Calculated properties

| formula | symmetry | theory | result |
|---|---|---|---|
| CdLiCsP$_{2}$O$_{7}$ | Pmc2$_{1}$ | r²SCAN | convex hull distance ΔE$_{hull}$ 0.0 meV/atom; E$_{coh}$ 4.85 eV atom⁻¹; crystallographic density D$_{x}$ 3.94 g/cm³ |
| Zr3CoAl3Sn2 | P-62m | r²SCAN | V$_{zz}$ at the Sn nucleus -7.73 ×10²¹ V/m²; Sn quadrupolar asymmetry parameter η$_{Q}$ 0.00 |
| rhombohedral perovskite mercury titanate | R-3c | r²SCAN | O quadrupolar coupling constant C$_{Q}$ (absolute value) 2.23 MHz; O NQR frequency ν$_{NQR}$ (highest line) 0.607 MHz |
| C5H5BF3NO | P-1 | r2SCAN+rVV10 shifted to the HSE06 gap | refractive index at 589 nm for light polarized at 43° to a 1.45; n(589 nm) at 4° from c 1.69; refractive index at 589 nm in a direction 37° from the b axis 2.18 |
| lanthanum copper antimonide La$_{5}$Cu$_{2}$Sb | I4/mcm | r²SCAN | mean Bader basin volume V$_{Bader}$ of La 27.9 Å3; mean Bader basin volume V$_{Bader}$ of Cu 27.0 Å3; mean Bader basin volume V$_{Bader}$ of Sb 41.5 Å3 |
| EuZn2P2 | P-3m1 | r²SCAN | real part of the dielectric function at 633 nm 13; optical dielectric constant (imaginary part, 633 nm) 3.4 |
| full-Heusler Ga$_{2}$RhLi | - | r²SCAN | λ at the reflectance dip 570 nm; reflectance at the dip 36 % |
| C$_{10}$H$_{20}$N$_{6}$NiO$_{8}$S$_{2}$ | P-1 | r2SCAN+rVV10 shifted to the HSE06 gap | optical absorption edge at 1 μm⁻¹ (direct transitions only) 5.20 eV; calculated absorption threshold measured from the band-gap energy 1.47 eV; optical absorption edge at 10 μm⁻¹ (direct transitions only) 5.48 eV; 589 nm absorption coefficient due to k-conserving transitions 0.00 per μm; photovoltaic efficiency limit of a 0.5 μm film from direct optical transitions 0.2 % |
| Dy$_{2}$CuS$_{2}$O$_{14}$Te$_{2}$ | P-1 | r2SCAN+U | nearest-neighbour bond length d(S–O) 1.46 Å; nearest-neighbour bond length d(Te–O) 1.88 Å; nearest-neighbour bond length d(Cu–O) 1.94 Å; nearest-neighbour bond length d(Dy–O) 2.27 Å |
| scandium chromium zinc carbide Sc$_{2}$CrZnC | P4/mmm | r²SCAN | μ_0M_s 0.33 T; spin polarization P at the Fermi energy -9 % |
| MgZn2-type Os$_{2}$Tm | - | r²SCAN | 450 nm reflectance 57 %; 550 nm reflectance 62 %; 633 nm reflectance 63 %; 650 nm reflectance 62 % |
| Sc-Pt-In compound Sc$_{4}$Pt$_{2}$In | P6$_{3}$/mmc | r²SCAN | Sc 3d electron count per atom (filled states) 1.8; DOS-weighted average of E − E$_{F}$ over occupied Sc 3d states -2.07 eV; Pt 5d electron count per atom (filled states) 9.0; DOS-weighted average of E − E$_{F}$ over occupied Pt 5d states -3.71 eV; In 5s electron count per atom (filled states) 1.3; DOS-weighted average of E − E$_{F}$ over occupied In 5s states -5.87 eV |